Within r²SCAN on r²SCAN+rVV10 geometries, a surface Si atom (bonded to 3 O, and to O of the adsorbate; 1.4 Å below the adsorbate-free surface's top heavy atom) beside adsorbed atomic O on α-cristobalite SiO2(101) slab with single (Q3) silanols at a coverage of 4.9 nm⁻² (surface concentration Γ = 0.61 nm⁻²) (remark: at best metastable, as a reacted form is lower; a bond of the surface opens) is found to have a Bader charge of Si (ground state) of 3.21 e and a Bader charge of Si (with the core hole, counting its charge) of 3.46 e.
A Si atom (in C3H9Si; bonded to 3 C, and to O of the surface) of the adsorbed product of the step O-H* + SiMe3(NMe2) → O-SiMe3* + HNMe2 on Si(111) surface with each topmost Si atom capped by one OH (surface concentration Γ = 0.87 nm⁻²) was studied in r²SCAN on r²SCAN+rVV10 geometries (remark: an idealized termination; the product may have lower forms), where its Bader charge of Si (ground state) equals 2.91 e, its Bader charge of Si (with the core hole, counting its charge) equals 2.25 e and its adsorbate's gain of Bader electrons with the core hole (which overstates the charge transfer) equals 0.22.
Within r²SCAN on r²SCAN+rVV10 geometries, a surface Si atom (bonded to 2 Si and 4 Ti, and to C of the adsorbate; level with the adsorbate-free surface's top heavy atom) beside reacted hexafluorobutadiene (split into C4F3 (on Si and Ti) and 3 × F (on Ti)) on clean (001) face of TiSi2 in the C54 structure (surface concentration Γ = 0.64 nm⁻²) (remark: the thin slab distorts; the surface is metastable, as it has a lower form; other products may be lower) is found to have a Bader charge of Si (ground state) of 0.22 e and a Bader charge of Si (with the core hole, counting its charge) of -0.39 e.
O on N's site in beta-Si3N4 [P63/m] (charge +1, on the N site with 3 Si at 1.73 Å, atom: Si with 3 N at 1.71 Å and 1 O at 1.80 Å, 1.8 Å from the defect) was studied in DFT (r2SCAN), where its Bader charge of Si (ground state) equals 3.09 e and its change in the Bader charge of Si (from the perfect crystal) equals 0.01 e.
Within r²SCAN on r²SCAN+rVV10 geometries, a surface Si atom (bonded to 4 Ni and Si, and to Cr of the adsorbate; 0.2 Å above the adsorbate-free surface's top heavy atom) beside reacted Cr(CO)6 (split into C5CrO5 (on Ni and Si) and CO (on Ni)) on bare NiSi(010), in the setting Pnma, whose b is the shortest axis (coverage 0.89 per nm²) (remark: the thin slab distorts; the surface is metastable, as it has a lower form; other products may be lower) is found to have a Bader charge of Si (ground state) of 0.29 e and a Bader charge of Si (with the core hole, counting its charge) of -0.46 e.
A surface Si atom (bonded to 3 Co and 2 Si, and to Si of the adsorbate; level with the adsorbate-free surface's top heavy atom) beside intact adsorbed SiH2 on CoSi2(111) (bare, Si-Co-Si termination) (surface concentration Γ = 0.91 nm⁻²) was studied in r²SCAN on r²SCAN+rVV10 geometries, where its Bader charge of Si (ground state) equals 0.38 e and its Bader charge of Si (with the core hole, counting its charge) equals -0.64 e.
Within DFT (r2SCAN), the F(C)-V(C) associate in 4H-SiC [#186] (4H phase, +1 charge state, occupying two C sites, one coordinated by 4 Si at 1.89 Å and the other by 4 Si at 1.88–1.90 Å) is found to have a Bader charge of Si (one atom 1.6 Å from the defect's centre) of 1.97 e, a Bader charge of Si (one atom 2.2 Å from the defect's centre) of 2.48 e, a Bader charge of Si (mean over 2 atoms 2.5 Å from the defect's centre) of 2.02 e, a Bader charge of C (mean over 2 atoms 2.7 Å from the defect's centre, the lower in value of 2 sorts there) of -2.76 e, a Bader charge of C (mean over 2 atoms 2.7 Å from the defect's centre, the higher in value of 2 sorts there) of -2.70 e and a Bader charge of Si (mean over 2 atoms 3.0 Å from the defect's centre) of 2.08 e.